First-principles data

[DFT-r2SCAN] TiAl7 (Fm-3m): lattice constant a = 7.979 Å, density = 3.096 g/cm³, mean distance to the nearest neighbour = 2.821 Å
[r²SCAN+D3(BJ)] C10H12Cl2AgN4O2 (P-1, No. 2): lattice constant a = 3.781 Å, lattice constant b = 7.408 Å, lattice constant c = 11.54 Å, density = 2.069 g/cm³, mean distance to the nearest neighbour = 1.271 Å, shortest distance from N to its first shell of neighbours = 1.321 Å
[DFT-r2SCAN] CoFeSi (P6_3/mmc, No. 194): lattice constant a = 3.949 Å, lattice constant c = 4.927 Å, density = 7.129 g/cm³, mean distance to the nearest neighbour = 2.341 Å
[DFT-r2SCAN] Al4AgCuNi6 (I4/mmm, No. 139): lattice constant a = 4.002 Å, lattice constant c = 17.88 Å, density = 7.324 g/cm³, mean distance to the nearest neighbour = 2.457 Å
[DFT-r2SCAN] SnSbSe2 (P2_1/m, No. 11), -0.5% biaxial strain in the (001) plane: lattice constant a = 5.032 Å, lattice constant b = 4.095 Å, lattice constant c = 11.26 Å, density = 5.707 g/cm³, mean distance to the nearest neighbour = 2.652 Å, shortest distance from Sn to its first shell of neighbours = 2.733 Å
[DFT-r2SCAN] CuCo4Se8 (F-43m, No. 216): lattice constant a = 9.877 Å, density = 6.418 g/cm³, mean distance to the nearest neighbour = 2.342 Å, shortest distance from Se to its first shell of neighbours = 2.335 Å, longest distance from Se to its first shell of neighbours = 2.390 Å
[DFT-HSE06] PbCd3S4 (Pm): lattice constant a = 7.087 Å, lattice constant b = 4.202 Å, lattice constant c = 7.442 Å, density = 5.051 g/cm³, mean distance to the nearest neighbour = 2.574 Å, β of the conventional cell = 93.75 °
[DFT-r2SCAN] Sc5Ge3 (P6_3/mcm, No. 193), +2.4% uniaxial strain along [1-100]: lattice constant a = 8.069 Å, lattice constant c = 5.877 Å, density = 4.501 g/cm³, mean distance to the nearest neighbour = 2.761 Å, shortest distance from Ge to its first shell of neighbours = 2.722 Å, longest distance from Ge to its first shell of neighbours = 3.424 Å; vs experimental value: unstrained Sc5Ge3 (Mn5Si3 type, P63/mcm): a = 7.939, c = 5.883 Å (x-ray diffraction)